crystal  space group  case  functional  result
orthorhombic C6H11NO2  Pna21  at 4 GPa  rVV10  average electron effective mass 1.96 mₑ
orthorhombic TaNbNiAl5  Pmm2  -  PBEsol  Debye temperature from elastic constants 480.0 K
monoclinic SrCoInF7  C2/c  -  PBE+U  highest spin moment of any atom 2.780 Bohr magnetons
monoclinic ordered IrOBr0.5Cl1.5  C2  -  rev-vdW-DF2  calculated band gap 0.00 eV
ordered Hf0.25Zr0.25Ti0.5Se2  -  isolated sheet, +1% uniaxial strain in its plane, at right angles to a shortest lattice vector, other dimensions held  N12-SX  conduction band minimum below the vacuum level 5.02 eV
trigonal Sn5Ge4Si3  P3m1  -  PET-OMat-S (machine-learned potential)  modulus of rigidity (Hill average) 28.08 GPa; aggregate Young's modulus Y (VRH) 70.56 GPa; elastic stiffness constant C11 84.73 GPa; elastic stiffness constant C12 28.85 GPa; elastic stiffness constant C13 25.89 GPa; elastic stiffness constant C33 105.2 GPa
hexagonal ZrCoGe  P63/mmc  -  LDA  cell volume per atom 14.8 Å^3/atom
hexagonal Co4Fe3Pd  P-6m2  -  LDA  magnetization M 1.62 μB per atom